Calculated properties

Q: What does HSE06 ΔSCF on r²SCAN geometries give for the Zn–F complex (Zn_Sn–F_O) in rutile SnO2 (charge -1, atom: F with 2 Sn at 2.10 to 2.13 Å, 1 Zn at 2.37 Å and 1 O at 2.67 Å, part of the defect) (remark: such values missed their lab check, which had only other elements)?
A: The ΔEB(F 1s) relative to F_O (q = +1) is -1.30 eV.

Q: What does r²SCAN ΔSCF on r²SCAN+rVV10 geometries give for an F atom (in F4S, which has no bond to the surface; bonded to S; F-S 1.56 Å; one of 2 alike) of reacted SF6 (split into F4S (with no bond to the surface) and 2 × F (on Si)) on H-terminated Si0.5Ge0.5(100)-(2×1) (one H per dimer atom) (coverage 0.82 per nm²) (remark: not checked against measurements; one random arrangement of the alloy; other products may be lower; less sure, as electrons probably drifted into a level that the hole pulls down; a charge-transfer final state, so the main line may lie higher)?
A: The chemical shift ΔEb of the fluorine 1s binding energy relative to fluorine bonded to sulfur in SF6 vapour is -2.18 eV and the F 1s final-state shift (screening part only) vs. S-bonded F in SF6(g) is -2.46 eV.

Q: What does HSE06 ΔSCF on r²SCAN+rVV10 geometries give for an F atom (bonded to B; one of 3 alike) of intact adsorbed BF3 on dehydrated a-SiO2 (strained, exposed Si sites, 1.4 free OH nm⁻²) (coverage 0.69 per nm²) (remark: not checked against measurements; one small patch, and a learned potential made the glass; the surface is metastable, as it has a lower form; at best metastable, as a reacted form is lower)?
A: The chemical shift ΔEb of the fluorine 1s binding energy relative to fluorine bonded to boron in BF3 vapour is -3.56 eV.

Task: estimate the r²SCAN ΔSCF on r²SCAN+rVV10 geometries result for an F atom (bonded to C; F-C 1.35 Å; one of 4 alike) of intact adsorbed hexafluorobutadiene on clean Rh(111) (coverage 1.01 per nm²) (remark: not checked against measurements).
Answer: core-level shift (CLS) of F 1s, after addition of the surface's pre-adsorption work function, with respect to F bonded to C and 1.31 Å from its heavy neighbour in the free C4F6 molecule -4.28 eV, initial-state part of the F 1s shift (relative to F bonded to C in gaseous C4F6, 1.31 Å from its heavy neighbour, after adding the adsorbate-free surface's work function) -1.50 eV and final-state (screening) part of the F 1s shift (relative to F bonded to C in gaseous C4F6, 1.31 Å from its heavy neighbour, after adding the adsorbate-free surface's work function) -2.78 eV

Q: What does r²SCAN ΔSCF on r²SCAN+rVV10 geometries give for an F atom (in ClF; bonded to Cl) of reacted ClF3 (split into ClFO (with O from the slab, with no bond to the surface) and 2 × F (on Al)) on amorphous Al2O3 with 7.2 OH per nm² (coverage 0.90 per nm²) (remark: not checked against measurements; one small patch, and a learned potential made the glass; the surface is metastable, as it has a lower form; other products may be lower; less sure, as electrons probably drifted into a level that the hole pulls down)?
A: The F 1s binding energy shift relative to the average over inequivalent F atoms bonded to Cl in gas-phase ClF3 is -2.41 eV and the final-state (screening) part of the F 1s shift (relative to F bonded to Cl in gaseous ClF3, the mean over its unlike such atoms) is -1.86 eV.

Task: estimate the RPBE ΔSCF on r²SCAN+rVV10 geometries result for an F atom (bonded to Ru of the surface) of intact adsorbed ClF3 on O(2×2)/Ru(0001) surface with hcp-site O at 1/4 ML coverage (coverage 0.99 per nm²) (remark: not checked against measurements; partly dissociated, with a bond stretched by over 18%; at best metastable, as a reacted form is lower).
Answer: core-level shift (CLS) of F 1s, after addition of the surface's pre-adsorption work function, with respect to F bonded to Cl and 1.71 Å from its heavy neighbour in the free ClF3 molecule -4.59 eV

Task: estimate the HSE06 ΔSCF on r²SCAN+rVV10 geometries result for an F atom (in C2F3O2; bonded to C; one of 3 alike) of the adsorbed product of the step OH* + CF3COOH → O2CCF3* + H2O on hydroxylated monoclinic HfO2(-111), with 2.3 terminal OH and 2.3 bridging OH per nm² (coverage 0.76 per nm²) (remark: not checked against measurements; the product may have lower forms).
Answer: chemical shift ΔEb of the fluorine 1s binding energy relative to fluorine bonded to carbon in CF3COOH vapour -1.10 eV

Task: estimate the r²SCAN ΔSCF on r²SCAN+rVV10 geometries result for an F atom (bonded to Al and Ru of the surface) of reacted WF6 (split into F4W (on Al and Ru) and 2 × F (on Al and Ru)) on clean (110) surface of RuAl (coverage 1.00 per nm²) (remark: not checked against measurements; other products may be lower).
Answer: F 1s binding energy plus the adsorbate-free surface's work function minus the 1s binding energy of F bonded to W in gaseous WF6 -4.43 eV, initial-state F 1s chemical shift referenced to W-bonded F in the free WF6 molecule, after adding the surface's pre-adsorption work function -1.80 eV and core-hole screening part of the F 1s CLS relative to F bonded to W in an isolated WF6 molecule, with the pre-adsorption surface work function added to the binding energy -2.63 eV

Task: estimate the RPBE ΔSCF on r²SCAN+rVV10 geometries result for an F atom (bonded to 3 Cu of the surface; one of 2 alike) of reacted NF3 (split into FN (on Cu) and 2 × F (on Cu)) on clean Cu(111) (coverage 1.14 per nm²) (remark: not checked against measurements; other products may be lower).
Answer: F 1s binding energy plus the adsorbate-free surface's work function minus the 1s binding energy of F bonded to N in gaseous NF3 -6.97 eV

Q: What does PBEsol ΔSCF on r²SCAN+rVV10 geometries give for an F atom (bonded to Si of the surface; 2.0 Å below the adsorbate-free surface's top heavy atom) of reacted XeF2 (split into Xe (with no bond to the surface) and 2 × F (on Si)) on silicon (100) surface in the 2×1 reconstruction with one chlorine atom bonded to each dimer atom (coverage 0.85 per nm²) (remark: not checked against measurements; other products may be lower)?
A: The chemical shift ΔEb of the fluorine 1s binding energy relative to fluorine bonded to xenon in XeF2 vapour is -0.48 eV.

Task: estimate the PBEsol ΔSCF on r²SCAN+rVV10 geometries result for an F atom (bonded to Si; one of 2 alike) of intact adsorbed SiF2 on Si-terminated bare CoSi2(111) surface (outermost trilayer Si-Co-Si) (coverage 0.91 per nm²) (remark: not checked against measurements).
Answer: F 1s binding energy plus the adsorbate-free surface's work function minus the 1s binding energy of F bonded to Si in gaseous SiF2 -2.33 eV

Task: estimate the HSE06 ΔSCF on r²SCAN+rVV10 geometries result for an F atom (in F5W; bonded to W; one of 4 alike) of the adsorbed product of the step O-H* + WF6 → O-WF5* + HF on hydroxylated (0001) slab of wurtzite ZnO (bridging OH: 5.6 nm⁻²) (coverage 0.92 per nm²) (remark: not checked against measurements; the slab has an unscreened polarization field; the product may have lower forms; less sure, as electrons probably drifted into a level that the hole pulls down).
Answer: chemical shift ΔEb of the fluorine 1s binding energy relative to fluorine bonded to tungsten in WF6 vapour -6.13 eV